| Crystal | Symmetry | Functional | Result |
|---|---|---|---|
| Y6PtIn2 | P-62m | r²SCAN | average Bader volume per Y atom 20.8 Å3; average Bader volume per Pt atom 41.0 Å3; average Bader volume per In atom 44.5 Å3 |
| NpBr6Cl | C2/m | r2SCAN+rVV10 | average Bader volume per Np atom 18.2 Å3; average Bader volume per Br atom 38.9 Å3; average Bader volume per Cl atom 32.2 Å3 |
| La2RhAu3Zn4 | P-4m2 | r²SCAN | average Bader volume per La atom 22.2 Å3; average Bader volume per Rh atom 20.7 Å3; average Bader volume per Au atom 25.4 Å3; average Bader volume per Zn atom 14.7 Å3 |
| AgMn2InTe4 | I-42m | r2SCAN+rVV10 | average Bader volume per Ag atom 25.2 Å3; average Bader volume per Mn atom 17.2 Å3; average Bader volume per In atom 24.2 Å3; average Bader volume per Te atom 43.1 Å3 |
| La3PtBi | Pnma | r2SCAN+rVV10 | average Bader volume per La atom 26.7 Å3; average Bader volume per Pt atom 36.9 Å3; average Bader volume per Bi atom 44.0 Å3 |
| NbMo2Te6 | C2/m | r2SCAN+rVV10 | average Bader volume per Nb atom 15.1 Å3; average Bader volume per Mo atom 16.0 Å3; average Bader volume per Te atom 32.0 Å3 |
| Sc3ZrNi | C2/m | r²SCAN | average Bader volume per Sc atom 14.6 Å3; average Bader volume per Zr atom 32.4 Å3; average Bader volume per Ni atom 26.5 Å3 |
| NiSi3 | P21/m | r²SCAN | average Bader volume per Ni atom 12.9 Å3; average Bader volume per Si atom 14.3 Å3 |
| C4H4N8 | P21/c | r2SCAN+rVV10 | average Bader volume per C atom 9.9 Å3; average Bader volume per H atom 5.5 Å3; average Bader volume per N atom 12.2 Å3 |
| NaCl-type lanthanum mononitride | - | r²SCAN | average Bader volume per La atom 20.0 Å3; average Bader volume per N atom 17.3 Å3 |
| DyCrB4 | Pbam | r²SCAN | average Bader volume per Dy atom 13.4 Å3; average Bader volume per Cr atom 9.4 Å3; average Bader volume per B atom 9.0 Å3 |
| MgReF6 | R-3 | r²SCAN | average Bader volume per Mg atom 4.5 Å3; average Bader volume per Re atom 11.6 Å3; average Bader volume per F atom 14.8 Å3 |
| Ba2NiIrIn4 | Amm2 | r²SCAN | average Bader volume per Ba atom 27.9 Å3; average Bader volume per Ni atom 19.2 Å3; average Bader volume per Ir atom 27.4 Å3; average Bader volume per In atom 26.5 Å3 |
| Fr2PaBr6 | Fm-3m | r2SCAN+rVV10 | average Bader volume per Fr atom 43.2 Å3; average Bader volume per Pa atom 20.3 Å3; average Bader volume per Br atom 39.6 Å3 |
| Fr5IrO6 | C2/m | r²SCAN | average Bader volume per Fr atom 36.2 Å3; average Bader volume per Ir atom 10.6 Å3; average Bader volume per O atom 15.0 Å3 |
| Ti3CoTe | P21/m | r²SCAN | average Bader volume per Ti atom 12.4 Å3; average Bader volume per Co atom 17.5 Å3; average Bader volume per Te atom 31.0 Å3 |
| LaAgAl5 | P4/mmm | r²SCAN | average Bader volume per La atom 21.9 Å3; average Bader volume per Ag atom 30.3 Å3; average Bader volume per Al atom 18.1 Å3 |
| Bi2MnS4 | Fd-3m | r2SCAN+rVV10 | average Bader volume per Bi atom 21.4 Å3; average Bader volume per Mn atom 14.9 Å3; average Bader volume per S atom 29.8 Å3 |
| Ba2Au3Zn4Al | P-4m2 | r²SCAN | average Bader volume per Ba atom 25.9 Å3; average Bader volume per Au atom 28.1 Å3; average Bader volume per Zn atom 17.8 Å3; average Bader volume per Al atom 17.9 Å3 |
| C14H13NO | Pc | r2SCAN+rVV10 | average Bader volume per C atom 10.6 Å3; average Bader volume per H atom 5.6 Å3; average Bader volume per O atom 16.6 Å3; average Bader volume per N atom 15.3 Å3 |
| La4IrPd | C2/c | r²SCAN | average Bader volume per La atom 30.1 Å3; average Bader volume per Ir atom 36.4 Å3; average Bader volume per Pd atom 35.4 Å3 |
| Li2AgF6 | P42/mnm | r²SCAN | average Bader volume per Li atom 2.9 Å3; average Bader volume per Ag atom 11.0 Å3; average Bader volume per F atom 14.0 Å3 |
| C14H12N2O4 | P-1 | r2SCAN+rVV10 | average Bader volume per C atom 8.8 Å3; average Bader volume per H atom 5.5 Å3; average Bader volume per O atom 16.9 Å3; average Bader volume per N atom 15.1 Å3 |
| lithium scandium oxide (LiScO2) | I41/amd | r²SCAN | average Bader volume per Li atom 3.1 Å3; average Bader volume per Sc atom 8.1 Å3; average Bader volume per O atom 14.6 Å3 |